Simulation summary

We ran r2SCAN meta-GGA on tetragonal AuZr2HfN in P4/mmm and found that its density ρ is 10.95 g/cm³, its mean nearest-neighbour (NN) spacing is 2.391 Å, its mean Hf–neighbor distance (2 nearest neighbors) is 2.194 Å and its mean Zr–neighbor distance (2 nearest neighbors) is 2.223 Å.
We ran r2SCAN meta-GGA on Zr4Pt4SiGe3 in Pm and found that its density ρ is 11.36 g/cm³, its mean nearest-neighbour (NN) spacing is 2.599 Å, its lattice parameter a is 6.684 Å, its lattice parameter b is 3.966 Å, its c lattice constant is 7.670 Å and its angle between the a and c axes of the conventional cell is 90.31 °.